Q: What does r2SCAN meta-GGA give for SrIr2Sn2 (I4/mmm)?
A: The ΔHf is -0.47 eV atom⁻¹.

Q: What does r2SCAN meta-GGA give for CaIn2F6 (C2/c)?
A: The ΔHf is -3.05 eV atom⁻¹.

Task: estimate the r2SCAN+rVV10 result for CsBi3S5 (Pnma).
Answer: ΔHf -0.69 eV atom⁻¹

Q: What does r2SCAN meta-GGA give for RhIr (R-3m)?
A: The ΔHf is -0.03 eV atom⁻¹.